Simulation summary

compound; method; remark; result
P63/mmc MoSe2(0001) on P21/c SrNb2O6(101); r2SCAN+rVV10 with HSE06 band edges; -; "valence band offset ΔEv (positive if lower in SrNb2O6) 2.81 eV; conduction band offset ΔEc (positive if lower in SrNb2O6) -0.30 eV"
P-4m2 AlInAs2(100) [zincblende (110)] on I-42d CuAlTe2(110); r2SCAN+rVV10 with dielectric-dependent hybrid r2SCAN band edges; not checked against measurements; "valence band offset ΔEv (positive if lower in CuAlTe2) -0.24 eV; conduction band offset ΔEc (positive if lower in CuAlTe2) -0.88 eV"
I-42d ZnGeP2(110) on I-42d ZnGeAs2(110); r2SCAN+rVV10; not checked against measurements; "valence band offset ΔEv (positive if lower in ZnGeAs2) -0.41 eV; conduction band offset ΔEc (positive if lower in ZnGeAs2) 0.40 eV"
P21/c Mg3P2O8(011) on P63/mmc K3P(10-10); r2SCAN+rVV10 with HSE06 band edges; -; "valence band offset ΔEv (positive if lower in K3P) -6.34 eV; conduction band offset ΔEc (positive if lower in K3P) 0.03 eV"
film of cubic AlAs (110) on cubic SiGe (110); r2SCAN+rVV10 with HSE06 band edges; -; "valence band offset ΔEv (positive if lower in SiGe) -0.97 eV; conduction band offset ΔEc (positive if lower in SiGe) 0.00 eV"
film of tetragonal CdSnP2 (110) on tetragonal InGaAs2 (100) [zincblende (110)]; r2SCAN+rVV10; not checked against measurements; "valence band offset ΔEv (positive if lower in InGaAs2) -0.39 eV; conduction band offset ΔEc (positive if lower in InGaAs2) 0.21 eV"
Fm-3m BaF2(110) on F-43m NbFeSb(110); r2SCAN+rVV10 with HSE06 band edges; -; "valence band offset ΔEv (positive if lower in NbFeSb) -5.89 eV; conduction band offset ΔEc (positive if lower in NbFeSb) 1.69 eV"
film of cubic GeTe (100) on cubic NaCl (100); r2SCAN+rVV10 with HSE06 band edges; -; "valence band offset ΔEv (positive if lower in NaCl) 3.26 eV; conduction band offset ΔEc (positive if lower in NaCl) -3.14 eV"